Relaxed structures from a DFT study of these cases, among others:
- the reaction 1/2 H2(g) → H(surface) on initially bare bixbyite In2O3(111), after adsorbing 2.3 H per nm²
- the reaction H(g) → H(surface) on initially bare bixbyite In2O3(111), after adsorbing 2.3 H per nm²
- the removal of one surface atom as H2O(g) on initially bare bixbyite In2O3(111), after adsorbing 2.3 H per nm²
- the reaction 1/2 H2(g) → H(surface) on initially bare bixbyite In2O3(111), after adsorbing 4.5 H per nm²
- the reaction H(g) → H(surface) on initially bare bixbyite In2O3(111), after adsorbing 4.5 H per nm²
- the removal of one surface atom as H2O(g) on initially bare bixbyite In2O3(111), after adsorbing 4.5 H per nm²
- the reaction 1/2 H2(g) → H(surface) on initially bare bixbyite In2O3(111), after adsorbing 6.8 H per nm²
- the reaction H(g) → H(surface) on initially bare bixbyite In2O3(111), after adsorbing 6.8 H per nm²

They can include metastable forms and reference structures, such as a clean host or a free molecule. Learned potentials proposed many of the starting structures, and made any amorphous part.

The starting surface (48 In and 72 O atoms), relaxed in r2SCAN+rVV10 with the first 40 atoms held:
120
Lattice="14.3236 0 0 -7.1618 12.4046 0 0 0 27" pbc="T T F"
O -0.072 6.263 2
O 1.769 9.211 2
O -1.705 9.331 2
O 3.417 6.011 2.369
O -3.668 6.436 2.37
O 0.243 12.359 2.369
O 10.505 0.03 2.508
O 8.788 2.981 2.468
O 1.933 3.287 2.508
O 5.347 3.3 2.468
O 7.343 6.12 2.468
O 9.039 9.083 2.508
In -0.003 8.268 2.784
In 6.966 1.944 2.857
In 9.152 5.06 2.857
In 5.36 5.396 2.857
In -1.804 5.543 2.966
In 3.259 8.071 2.965
In -1.463 11.191 2.966
In 10.611 2.016 3.104
In 3.6 2.203 3.105
In 1.517 5.307 3.093
In 7.267 8.181 3.105
In -3.327 8.433 3.094
In 1.802 11.065 3.093
In 0.326 2.225 3.333
In -5.4 11.005 3.333
In 5.066 11.575 3.333
O 1.904 0.682 3.372
O 12.775 1.308 3.37
O 6.798 10.41 3.373
O 5.116 0.781 3.595
O 11.085 4.04 3.595
O 5.277 7.579 3.595
O -0.346 4.232 3.854
O 3.665 9.989 3.854
O -3.326 10.585 3.854
O 1.596 7.308 4.069
O -1.633 7.364 4.07
O 0.03 10.133 4.069
O 7.218 2.198 4.959
O 5.453 5.051 4.959
O 8.807 5.152 4.959
O 10.518 1.814 5.234
O 3.471 2.385 5.234
O 7.489 8.201 5.235
O 1.93 4.866 5.37
O -3.915 8.296 5.37
O 1.978 11.643 5.37
O 0.309 1.988 5.467
O -5.597 11.138 5.468
O 5.28 11.679 5.468
In 2.045 0.824 5.83
In 5.348 1.289 5.755
In 12.582 1.36 5.83
In 10.528 3.987 5.755
In 5.601 7.124 5.755
In 6.85 10.217 5.83
In -0.003 4.134 5.975
In 7.159 4.133 5.974
In -3.583 10.336 5.975
In 3.578 10.336 5.975
In 1.737 6.908 6.117
In -2.05 7.442 6.118
In 0.306 10.454 6.118
In 8.717 1.143 6.193
In 3.79 4.28 6.193
In 8.97 6.978 6.194
O -0.313 6.28 6.483
O 1.875 8.993 6.482
O -1.569 9.532 6.482
O -1.935 3.401 6.578
O 5.179 9.029 6.578
O -3.251 12.376 6.578
O 6.83 0.065 6.714
O 10.848 5.883 6.714
O 3.8 6.453 6.714
O 5.512 3.114 6.989
O 8.866 3.217 6.989
O 7.1 6.069 6.989
O 1.629 0.902 7.879
O 12.722 0.959 7.879
O 7.126 10.539 7.879
O 0.342 4.036 8.095
O -3.839 10.086 8.095
O 3.49 10.682 8.095
O 9.042 0.688 8.353
O 3.233 4.226 8.352
O 9.202 7.488 8.352
In -0.331 6.042 8.618
O 1.544 6.959 8.583
O -1.91 7.584 8.582
In 2.09 9.097 8.617
In -1.766 9.666 8.617
O 0.358 10.262 8.58
In 7.052 0.086 8.844
In 10.719 6.066 8.844
In 3.706 6.25 8.844
In -1.522 2.96 8.856
In 5.355 9.606 8.855
In -3.84 12.239 8.855
In 11.06 0.195 8.983
In 1.798 2.724 8.983
In 8.62 9.481 8.983
In 8.959 2.873 9.091
In 5.167 3.206 9.091
In 7.351 6.323 9.091
In 7.159 12.403 9.164
O -1.939 4.979 9.439
O 3.815 8.236 9.439
O -1.883 11.591 9.439
O 6.976 2.147 9.479
O 8.971 4.969 9.479
O 5.529 5.285 9.48
O 3.663 1.831 9.579
O 10.901 2.256 9.579
O 6.914 8.313 9.578
O 0.066 2.004 9.947
O -5.462 11.341 9.947
O 5.388 11.46 9.946

The surface at one coverage (4 H, 48 In and 72 O atoms), relaxed in r2SCAN+rVV10 with the first 40 atoms held:
124
Lattice="14.3236 0 0 -7.1618 12.4046 0 0 0 27" pbc="T T F"
O -0.072 6.263 2
O 1.769 9.211 2
O -1.705 9.331 2
O 3.417 6.011 2.369
O -3.668 6.436 2.37
O 0.243 12.359 2.369
O 10.505 0.03 2.508
O 8.788 2.981 2.468
O 1.933 3.287 2.508
O 5.347 3.3 2.468
O 7.343 6.12 2.468
O 9.039 9.083 2.508
In -0.003 8.268 2.784
In 6.966 1.944 2.857
In 9.152 5.06 2.857
In 5.36 5.396 2.857
In -1.804 5.543 2.966
In 3.259 8.071 2.965
In -1.463 11.191 2.966
In 10.611 2.016 3.104
In 3.6 2.203 3.105
In 1.517 5.307 3.093
In 7.267 8.181 3.105
In -3.327 8.433 3.094
In 1.802 11.065 3.093
In 0.326 2.225 3.333
In -5.4 11.005 3.333
In 5.066 11.575 3.333
O 1.904 0.682 3.372
O 12.775 1.308 3.37
O 6.798 10.41 3.373
O 5.116 0.781 3.595
O 11.085 4.04 3.595
O 5.277 7.579 3.595
O -0.346 4.232 3.854
O 3.665 9.989 3.854
O -3.326 10.585 3.854
O 1.596 7.308 4.069
O -1.633 7.364 4.07
O 0.03 10.133 4.069
O 7.228 2.2 4.959
O 5.438 5.04 4.956
O 8.802 5.159 4.951
O 10.52 1.824 5.242
O 3.465 2.376 5.243
O 7.488 8.201 5.24
O 1.928 4.865 5.371
O -3.907 8.296 5.388
O 1.987 11.644 5.391
O 0.263 1.955 5.513
O -5.589 11.134 5.483
O 5.29 11.674 5.496
In 5.366 1.294 5.741
In 10.535 3.999 5.74
In 5.595 7.106 5.739
In 2.045 0.825 5.778
In 6.863 10.209 5.784
In 12.528 1.328 5.888
In 0 4.134 5.966
In 7.146 4.143 5.951
In -3.569 10.326 5.97
In 3.575 10.342 5.984
In 1.742 6.915 6.117
In -2.039 7.433 6.12
In 0.302 10.455 6.12
In 8.716 1.157 6.175
In 3.787 4.277 6.189
In 8.974 6.958 6.171
O -0.305 6.27 6.512
O 1.892 9.008 6.517
O -1.577 9.534 6.534
O -1.937 3.355 6.635
O 5.202 9.027 6.574
O -3.242 12.379 6.569
O 6.835 0.065 6.731
O 10.871 5.861 6.721
O 3.801 6.458 6.731
O 5.519 3.105 6.999
O 8.861 3.267 6.971
O 7.082 6.066 6.99
O 1.638 0.851 7.877
O 7.129 10.578 7.891
O 12.445 0.908 8.058
O 0.35 4.021 8.098
O -3.886 10.165 8.148
O 3.589 10.657 8.145
O 9.055 0.834 8.317
O 3.23 4.195 8.344
O 9.197 7.455 8.309
O 1.561 6.959 8.61
O -1.924 7.572 8.619
O 0.394 10.298 8.606
In -0.318 6.057 8.655
In 2.098 9.093 8.657
In 5.364 9.46 8.748
In -1.743 9.649 8.671
In -3.718 12.301 8.741
In -1.501 2.992 8.794
In 7.091 0.076 8.859
In 10.732 6.059 8.857
In 3.68 6.227 8.864
In 8.624 9.408 8.89
In 14.269 0.057 8.957
In 1.796 2.722 8.977
In 8.785 2.944 9.037
In 5.137 3.209 9.096
In 7.334 6.294 9.09
In 10.832 0.071 9.26
O 6.912 2.12 9.534
O -1.919 4.953 9.484
O 8.96 4.982 9.541
O 5.51 5.281 9.513
O 3.826 8.219 9.484
O -1.865 11.586 9.469
O 3.625 1.817 9.62
O 6.945 8.317 9.594
O 10.824 2.509 9.757
O 0.026 1.948 9.908
O -5.495 11.366 10.03
O 5.614 11.282 10.065
H 10.913 2.866 10.651
H 3.007 12.201 10.856
H 5.608 11.191 11.023
H -5.453 11.444 10.99

The surface at one coverage (8 H, 48 In and 72 O atoms), relaxed in r2SCAN+rVV10 with the first 40 atoms held:
128
Lattice="14.3236 0 0 -7.1618 12.4046 0 0 0 27" pbc="T T F"
O -0.072 6.263 2
O 1.769 9.211 2
O -1.705 9.331 2
O 3.417 6.011 2.369
O -3.668 6.436 2.37
O 0.243 12.359 2.369
O 10.505 0.03 2.508
O 8.788 2.981 2.468
O 1.933 3.287 2.508
O 5.347 3.3 2.468
O 7.343 6.12 2.468
O 9.039 9.083 2.508
In -0.003 8.268 2.784
In 6.966 1.944 2.857
In 9.152 5.06 2.857
In 5.36 5.396 2.857
In -1.804 5.543 2.966
In 3.259 8.071 2.965
In -1.463 11.191 2.966
In 10.611 2.016 3.104
In 3.6 2.203 3.105
In 1.517 5.307 3.093
In 7.267 8.181 3.105
In -3.327 8.433 3.094
In 1.802 11.065 3.093
In 0.326 2.225 3.333
In -5.4 11.005 3.333
In 5.066 11.575 3.333
O 1.904 0.682 3.372
O 12.775 1.308 3.37
O 6.798 10.41 3.373
O 5.116 0.781 3.595
O 11.085 4.04 3.595
O 5.277 7.579 3.595
O -0.346 4.232 3.854
O 3.665 9.989 3.854
O -3.326 10.585 3.854
O 1.596 7.308 4.069
O -1.633 7.364 4.07
O 0.03 10.133 4.069
O 5.432 5.039 4.949
O 8.806 5.172 4.945
O 7.241 2.18 4.951
O 10.524 1.811 5.239
O 3.471 2.378 5.238
O 7.491 8.211 5.243
O 1.921 4.862 5.384
O -3.914 8.302 5.382
O 1.988 11.629 5.399
O 0.258 1.961 5.513
O -5.598 11.197 5.501
O 5.317 11.657 5.511
In 5.369 1.275 5.729
In 10.523 4.002 5.718
In 5.595 7.11 5.738
In 2.034 0.89 5.847
In 6.902 10.206 5.847
In 12.53 1.316 5.853
In 7.159 4.133 5.906
In 0.004 4.13 5.971
In -3.606 10.331 5.979
In 3.584 10.335 5.985
In 1.737 6.914 6.119
In -2.045 7.439 6.116
In 0.295 10.444 6.119
In 8.723 1.142 6.174
In 3.794 4.276 6.165
In 8.969 6.964 6.163
O -0.314 6.258 6.519
O 1.887 9.003 6.53
O -1.6 9.545 6.53
O 3.876 0.005 6.602
O 12.374 3.357 6.586
O 5.221 9.037 6.585
O 6.825 0.053 6.732
O 10.88 5.859 6.711
O 3.799 6.461 6.731
O 5.554 3.084 6.958
O 8.867 3.259 6.958
O 7.07 6.036 6.964
O 12.527 0.921 8.044
O 1.665 1.127 8.009
O 7.258 10.523 7.975
O 0.278 3.968 8.13
O -3.929 10.168 8.135
O 3.603 10.65 8.15
O 9.076 0.814 8.32
O 3.32 4.137 8.297
O 9.177 7.42 8.275
O 1.551 6.917 8.598
O -1.939 7.58 8.61
O 0.365 10.281 8.622
In -1.621 3.037 8.701
In -0.342 6.055 8.658
In 2.077 9.085 8.667
In -1.792 9.662 8.664
In -3.776 12.263 8.725
In 10.71 6.07 8.841
In 5.365 9.432 8.751
In 0.012 0.022 8.936
In 7.087 0.058 8.857
In 3.669 6.22 8.861
In 8.796 2.93 9.023
In 5.277 3.305 9.019
In 7.335 6.258 9.055
In 8.681 9.277 9.149
In 10.874 0.059 9.248
In 1.797 2.952 9.233
O -1.954 4.967 9.491
O 8.963 4.967 9.539
O 5.502 5.312 9.545
O 3.787 8.212 9.487
O 6.843 8.209 9.523
O -1.903 11.603 9.463
O 6.933 2.109 9.551
O 3.88 1.79 9.719
O 10.822 2.516 9.746
O -0.28 1.9 10.049
O 5.671 11.263 10.049
O -5.392 12.038 10.181
H 4.061 1.537 10.633
H 10.921 2.909 10.624
H -5.053 9.44 10.805
H -5.327 11.294 10.796
H 1.839 3.577 10.868
H 3.148 12.249 10.888
H -0.196 1.985 11.003
H 5.641 11.179 11.007

The surface at one coverage (12 H, 48 In and 72 O atoms), relaxed in r2SCAN+rVV10 with the first 40 atoms held:
132
Lattice="14.3236 0 0 -7.1618 12.4046 0 0 0 27" pbc="T T F"
O -0.072 6.263 2
O 1.769 9.211 2
O -1.705 9.331 2
O 3.417 6.011 2.369
O -3.668 6.436 2.37
O 0.243 12.359 2.369
O 10.505 0.03 2.508
O 8.788 2.981 2.468
O 1.933 3.287 2.508
O 5.347 3.3 2.468
O 7.343 6.12 2.468
O 9.039 9.083 2.508
In -0.003 8.268 2.784
In 6.966 1.944 2.857
In 9.152 5.06 2.857
In 5.36 5.396 2.857
In -1.804 5.543 2.966
In 3.259 8.071 2.965
In -1.463 11.191 2.966
In 10.611 2.016 3.104
In 3.6 2.203 3.105
In 1.517 5.307 3.093
In 7.267 8.181 3.105
In -3.327 8.433 3.094
In 1.802 11.065 3.093
In 0.326 2.225 3.333
In -5.4 11.005 3.333
In 5.066 11.575 3.333
O 1.904 0.682 3.372
O 12.775 1.308 3.37
O 6.798 10.41 3.373
O 5.116 0.781 3.595
O 11.085 4.04 3.595
O 5.277 7.579 3.595
O -0.346 4.232 3.854
O 3.665 9.989 3.854
O -3.326 10.585 3.854
O 1.596 7.308 4.069
O -1.633 7.364 4.07
O 0.03 10.133 4.069
O 7.234 2.179 4.946
O 5.447 5.019 4.927
O 8.826 5.186 4.952
O 10.527 1.838 5.242
O 3.471 2.375 5.246
O 7.491 8.206 5.238
O 1.919 4.865 5.397
O -3.894 8.288 5.405
O 1.985 11.657 5.368
O 0.256 1.981 5.523
O -5.592 11.181 5.525
O 5.325 11.651 5.51
In 5.364 1.274 5.726
In 5.604 7.109 5.704
In 2.025 0.883 5.834
In 12.531 1.323 5.811
In 10.523 4.047 5.762
In 6.907 10.199 5.838
In 7.164 4.124 5.88
In 0 4.152 5.991
In -3.585 10.322 5.974
In 3.578 10.357 5.954
In 3.804 4.28 6.143
In 1.738 6.926 6.12
In 0.295 10.466 6.101
In 8.724 1.153 6.157
In 8.967 6.976 6.173
In -2.035 7.407 6.17
O 1.895 9.049 6.477
O -1.592 9.573 6.512
O 3.872 0 6.606
O 12.363 3.369 6.599
O -0.311 6.223 6.601
O 5.227 9.037 6.593
O 6.822 0.061 6.734
O 3.848 6.45 6.681
O 8.857 3.248 6.941
O 10.794 5.895 6.888
O 7.037 6.015 6.937
O 5.554 3.095 6.961
O 12.528 0.865 7.995
O 1.648 1.105 8.01
O 7.24 10.449 8.042
O 3.58 10.687 8.114
O 0.244 3.952 8.176
O -3.894 10.157 8.166
O 9.057 0.809 8.303
O 3.33 4.169 8.305
O 8.913 7.535 8.254
O 1.7 6.985 8.366
O -1.863 7.594 8.47
In 2.103 9.108 8.617
In -1.741 9.655 8.649
O 0.387 10.285 8.627
In -1.602 2.939 8.666
In 5.325 9.514 8.699
In -3.742 12.269 8.717
In -0.218 6.123 8.807
In 3.706 6.275 8.801
In 7.087 0.064 8.855
In -0.007 0.028 8.968
In 8.795 2.925 9.003
In 5.299 3.322 9.018
In 7.33 6.175 8.995
In 1.847 2.951 9.147
In 10.607 6.352 9.054
In 10.849 0.082 9.234
In 8.741 9.375 9.197
O -2.125 4.852 9.467
O 8.91 4.934 9.491
O 3.829 8.265 9.505
O -1.884 11.588 9.473
O 6.937 2.111 9.562
O 5.487 5.342 9.571
O 3.907 1.799 9.697
O 10.81 2.414 9.703
O 6.68 8.118 9.75
O 5.66 11.232 10.06
O -0.603 1.752 10.189
O -5.38 12.041 10.158
H -1.964 4.936 10.416
H 0.047 6.139 10.547
H 4.054 1.563 10.623
H 10.942 2.607 10.639
H 6.258 8.006 10.612
H -3.698 7.055 10.667
H 0.005 2.128 10.838
H 1.634 3.194 10.861
H -5.344 9.465 10.91
H -5.345 11.415 10.89
H 3.143 12.196 10.876
H 5.523 11.249 11.012

The surface at one coverage (12 H, 48 In and 72 O atoms), relaxed in r2SCAN+rVV10 with the first 40 atoms held:
132
Lattice="14.3236 0 0 -7.1618 12.4046 0 0 0 27" pbc="T T F"
O -0.072 6.263 2
O 1.769 9.211 2
O -1.705 9.331 2
O 3.417 6.011 2.369
O -3.668 6.436 2.37
O 0.243 12.359 2.369
O 10.505 0.03 2.508
O 8.788 2.981 2.468
O 1.933 3.287 2.508
O 5.347 3.3 2.468
O 7.343 6.12 2.468
O 9.039 9.083 2.508
In -0.003 8.268 2.784
In 6.966 1.944 2.857
In 9.152 5.06 2.857
In 5.36 5.396 2.857
In -1.804 5.543 2.966
In 3.259 8.071 2.965
In -1.463 11.191 2.966
In 10.611 2.016 3.104
In 3.6 2.203 3.105
In 1.517 5.307 3.093
In 7.267 8.181 3.105
In -3.327 8.433 3.094
In 1.802 11.065 3.093
In 0.326 2.225 3.333
In -5.4 11.005 3.333
In 5.066 11.575 3.333
O 1.904 0.682 3.372
O 12.775 1.308 3.37
O 6.798 10.41 3.373
O 5.116 0.781 3.595
O 11.085 4.04 3.595
O 5.277 7.579 3.595
O -0.346 4.232 3.854
O 3.665 9.989 3.854
O -3.326 10.585 3.854
O 1.596 7.308 4.069
O -1.633 7.364 4.07
O 0.03 10.133 4.069
O 7.233 2.245 4.917
O 8.777 5.171 4.927
O 5.376 5.035 4.953
O 10.537 1.841 5.23
O 7.462 8.185 5.237
O 3.469 2.367 5.254
O 1.934 4.892 5.395
O -3.888 8.267 5.353
O 2.003 11.651 5.364
O 0.297 1.99 5.527
O -5.625 11.144 5.514
O 5.305 11.656 5.531
In 5.374 1.28 5.721
In 10.525 4.027 5.726
In 5.549 7.067 5.737
In 2.041 0.829 5.792
In 12.566 1.333 5.818
In 7.131 4.151 5.911
In 6.873 10.174 5.876
In 0.011 4.18 5.986
In -3.644 10.279 5.984
In 3.548 10.325 5.98
In 8.718 1.198 6.091
In 1.788 6.966 6.099
In 8.953 6.953 6.096
In -2.032 7.345 6.129
In 0.327 10.512 6.132
In 3.78 4.254 6.207
O -1.586 9.511 6.449
O 5.152 8.997 6.469
O -1.939 3.38 6.563
O 1.897 8.996 6.649
O -3.248 12.363 6.571
O 6.872 0.181 6.717
O 10.837 5.863 6.742
O -0.202 6.3 6.701
O 8.852 3.325 6.939
O 3.765 6.4 6.888
O 5.559 3.072 6.966
O 6.977 6.01 6.983
H -1.538 9.605 7.416
O 1.651 0.822 7.994
O 12.612 0.963 8.017
O 0.289 3.904 8.141
O 8.963 7.406 8.132
O -3.932 10.131 8.101
O 7.138 10.294 8.106
O 9.237 0.931 8.153
O 3.66 10.627 8.165
O 0.23 10.483 8.295
O 3.369 3.967 8.364
O -2.021 7.53 8.391
In 5.249 9.11 8.643
In -1.618 3.032 8.682
In -3.71 12.12 8.672
In 7.31 0.065 8.883
In 1.804 2.723 8.937
In -0.325 6.041 8.927
In 10.627 6.203 8.949
H -2.202 8.331 8.902
In 1.922 9.496 8.921
In 7.098 12.259 8.948
In 8.893 2.938 8.986
In 5.323 3.136 9.036
In 10.887 0.09 9.137
In 3.814 6.059 9.081
In 7.391 6.195 9.063
In 8.896 9.204 9.211
O -2.074 4.92 9.414
O 7.052 2.073 9.558
O 9.006 4.926 9.563
O 5.672 5.131 9.578
H -1.672 10.909 9.673
O -1.834 11.864 9.692
O 3.734 1.71 9.815
O 10.86 2.3 9.862
O 0.072 1.904 10.062
O -5.486 11.304 10.131
O -3.933 7.959 10.339
O 1.957 11.737 10.253
In 1.704 7.202 10.42
O 7.566 7.903 10.415
O 5.439 11.962 10.374
H 6.68 8.214 10.646
H 3.964 1.393 10.702
H 10.982 2.641 10.757
H 5.366 11.116 10.833
H -0.032 1.863 11.022
H -5.434 11.406 11.089
H -4.306 7.718 11.194
H 1.916 11.594 11.204
H 1.702 7.246 12.141

The surface at one coverage (18 H, 48 In and 72 O atoms), relaxed in r2SCAN+rVV10 with the first 40 atoms held:
138
Lattice="14.3236 0 0 -7.1618 12.4046 0 0 0 27" pbc="T T F"
O -0.072 6.263 2
O 1.769 9.211 2
O -1.705 9.331 2
O 3.417 6.011 2.369
O -3.668 6.436 2.37
O 0.243 12.359 2.369
O 10.505 0.03 2.508
O 8.788 2.981 2.468
O 1.933 3.287 2.508
O 5.347 3.3 2.468
O 7.343 6.12 2.468
O 9.039 9.083 2.508
In -0.003 8.268 2.784
In 6.966 1.944 2.857
In 9.152 5.06 2.857
In 5.36 5.396 2.857
In -1.804 5.543 2.966
In 3.259 8.071 2.965
In -1.463 11.191 2.966
In 10.611 2.016 3.104
In 3.6 2.203 3.105
In 1.517 5.307 3.093
In 7.267 8.181 3.105
In -3.327 8.433 3.094
In 1.802 11.065 3.093
In 0.326 2.225 3.333
In -5.4 11.005 3.333
In 5.066 11.575 3.333
O 1.904 0.682 3.372
O 12.775 1.308 3.37
O 6.798 10.41 3.373
O 5.116 0.781 3.595
O 11.085 4.04 3.595
O 5.277 7.579 3.595
O -0.346 4.232 3.854
O 3.665 9.989 3.854
O -3.326 10.585 3.854
O 1.596 7.308 4.069
O -1.633 7.364 4.07
O 0.03 10.133 4.069
O 7.231 2.201 4.965
O 5.415 5.02 4.975
O 8.794 5.159 4.974
O 10.538 1.829 5.247
O 7.455 8.168 5.24
O 3.459 2.386 5.26
O 1.948 4.869 5.394
O -3.882 8.304 5.359
O 0.32 2.006 5.538
O -5.584 11.133 5.538
O 1.928 11.605 5.452
O 5.294 11.639 5.517
In 5.322 1.359 5.693
In 10.551 4.054 5.74
In 5.562 7.076 5.742
In 2.031 0.824 5.831
In 12.588 1.329 5.765
In 6.881 10.175 5.86
In -3.514 10.317 5.945
In 7.158 4.129 5.976
In 0.003 4.192 5.978
In 3.546 10.331 5.988
In 8.737 1.17 6.12
In 1.803 6.933 6.072
In 8.984 6.987 6.086
In -1.968 7.467 6.14
In 0.243 10.368 6.143
In 3.803 4.258 6.234
O 5.149 9.007 6.482
O -3.243 12.381 6.548
O 6.772 0.092 6.634
O -1.94 3.389 6.585
O -1.616 9.539 6.57
O -0.181 6.31 6.658
O 1.852 8.971 6.659
O 10.874 5.931 6.801
O 3.777 6.41 6.858
O 8.905 3.241 7.002
O 6.986 5.997 7.027
O 5.597 3.077 7.056
H -0.565 12.384 7.578
O 12.735 0.877 7.894
O 1.723 0.9 8.073
O 8.946 7.577 8.109
O 7.173 10.308 8.061
O 9.128 0.729 8.229
O 0.212 3.976 8.176
O -3.971 10.207 8.164
O 3.61 10.605 8.206
O 3.296 4.004 8.327
H -3.181 9.705 8.413
O 0.539 10.774 8.448
O -1.879 7.487 8.471
H 1.378 12.378 8.465
In -1.617 2.958 8.671
In 5.284 9.156 8.695
In -3.486 12.378 8.723
In -0.055 6.134 8.878
In -3.692 6.428 8.924
H -1.768 8.319 8.944
In 2.003 9.205 8.85
H -0.281 10.593 8.924
In 11.039 0.124 9.031
In 1.714 2.822 9.02
In 3.536 6.107 9.024
In 7.441 6.276 9.035
In 7.182 12.258 8.957
In 9.176 3.068 9.054
In 5.227 2.898 9.161
In 8.723 9.282 9.318
O 9.114 5.104 9.546
O -2.083 4.97 9.569
O 5.674 5.17 9.646
O 10.987 2.234 9.676
O -0.138 1.866 9.999
O 7.389 2.626 9.979
O 5.475 11.638 10.18
O -3.922 8.173 10.301
H 7.397 1.741 10.365
O -5.909 11.113 10.377
H -2.11 4.87 10.53
O 7.558 7.828 10.519
H 5.656 5.157 10.614
H 6.665 8.145 10.72
H -0.003 1.979 10.948
H -5.164 11.483 10.871
O 2.291 2.707 11.041
In 1.708 7.21 10.994
O 2.596 12.182 10.964
H 5.575 11.856 11.113
H -4.171 7.96 11.206
H 11.169 2.015 11.277
H 2.601 3.571 11.342
H 2.615 11.279 11.306
In 4.159 1.286 11.435
H 10.213 0.36 11.632
O 11.21 1.588 12.186
H 10.829 2.219 12.802

The surface at one coverage (24 H, 48 In and 72 O atoms), relaxed in r2SCAN+rVV10 with the first 40 atoms held:
144
Lattice="14.3236 0 0 -7.1618 12.4046 0 0 0 27" pbc="T T F"
O -0.072 6.263 2
O 1.769 9.211 2
O -1.705 9.331 2
O 3.417 6.011 2.369
O -3.668 6.436 2.37
O 0.243 12.359 2.369
O 10.505 0.03 2.508
O 8.788 2.981 2.468
O 1.933 3.287 2.508
O 5.347 3.3 2.468
O 7.343 6.12 2.468
O 9.039 9.083 2.508
In -0.003 8.268 2.784
In 6.966 1.944 2.857
In 9.152 5.06 2.857
In 5.36 5.396 2.857
In -1.804 5.543 2.966
In 3.259 8.071 2.965
In -1.463 11.191 2.966
In 10.611 2.016 3.104
In 3.6 2.203 3.105
In 1.517 5.307 3.093
In 7.267 8.181 3.105
In -3.327 8.433 3.094
In 1.802 11.065 3.093
In 0.326 2.225 3.333
In -5.4 11.005 3.333
In 5.066 11.575 3.333
O 1.904 0.682 3.372
O 12.775 1.308 3.37
O 6.798 10.41 3.373
O 5.116 0.781 3.595
O 11.085 4.04 3.595
O 5.277 7.579 3.595
O -0.346 4.232 3.854
O 3.665 9.989 3.854
O -3.326 10.585 3.854
O 1.596 7.308 4.069
O -1.633 7.364 4.07
O 0.03 10.133 4.069
O 8.792 5.133 4.948
O 7.195 2.169 4.992
O 5.402 4.99 4.975
O 7.467 8.18 5.224
O 10.531 1.825 5.253
O 3.48 2.408 5.262
O 1.905 4.915 5.423
O -3.862 8.299 5.372
O 1.918 11.661 5.412
O 0.285 2.007 5.521
O -5.564 11.144 5.496
O 5.32 11.653 5.484
In 5.314 1.301 5.667
In 5.563 7.083 5.744
In 2.019 0.852 5.845
In 12.571 1.329 5.824
In 10.543 4.015 5.75
In 6.909 10.198 5.789
In 7.159 4.141 5.93
In 3.589 10.367 5.927
In -0.026 4.18 5.986
In -3.556 10.316 5.976
In 8.723 1.176 6.146
In 8.979 6.968 6.052
In 0.265 10.371 6.109
In 3.747 4.293 6.208
In 1.757 6.981 6.173
In -2.009 7.369 6.153
O 1.922 9.102 6.532
O -3.229 12.387 6.513
O 12.367 3.368 6.645
O 5.23 9.005 6.588
O -1.601 9.496 6.647
O 6.756 0.002 6.709
O -0.255 6.255 6.667
O 10.808 5.876 6.767
O 3.837 6.401 6.88
O 8.859 3.234 6.992
O 7.005 6.006 6.979
O 5.541 3.061 7.051
H -0.728 12.336 7.619
O 12.599 0.839 7.943
O 7.264 10.537 7.933
O 1.721 0.878 7.964
H 5.867 2.939 7.968
O 3.714 10.705 8.024
O 8.989 7.602 8.055
O 0.158 3.949 8.172
O -3.825 10.309 8.177
O 8.973 0.798 8.294
O 2.986 4.136 8.259
H 1.052 3.665 8.438
O 1.702 7.249 8.451
O -1.933 7.415 8.492
O 0.248 10.167 8.551
In 3.485 0.037 8.678
H 8.249 0.298 8.706
In 2.197 9.317 8.727
In 5.492 9.593 8.652
In 12.622 2.866 8.771
H 3.376 3.42 8.775
In -1.935 9.448 8.842
In 0.057 0.085 8.935
In -0.185 6.168 8.936
In 10.573 6.368 8.912
In 3.481 6.146 9.003
In 7.378 6.415 8.98
In 9.003 3.045 9.076
In 8.801 9.426 9.117
In 10.88 0.081 9.187
H 0.243 10.913 9.183
O 6.868 2.717 9.508
O 8.94 5.108 9.517
O -2.337 4.807 9.563
O 3.993 8.301 9.593
O 10.795 2.156 9.688
O 5.532 5.532 9.672
O 6.943 8.392 9.749
H 6.505 3.553 9.848
H -0.107 12.328 9.911
O 5.515 11.396 10.037
O -5.571 11.377 10.147
O -0.441 1.787 10.165
In 5.653 0.956 10.277
O -4.2 8.1 10.294
O 2.492 10.954 10.251
H -1.835 10.136 10.432
H -2.459 4.644 10.508
H 0.256 2.32 10.578
H 5.518 5.654 10.635
H 4.139 8.421 10.555
H 2.904 5.781 10.752
H 1.948 11.103 11.03
H 5.538 11.237 10.989
H -5.624 11.368 11.11
H -3.945 8.225 11.213
In 1.046 5.476 11.354
H 1.173 3.717 11.454
H 5.42 1.451 11.911
In 6.66 8.301 11.937
H 4.988 8.879 12.006
H 6.85 6.573 12.12
H 7.871 9.433 12.467
H 1.078 6.406 12.815
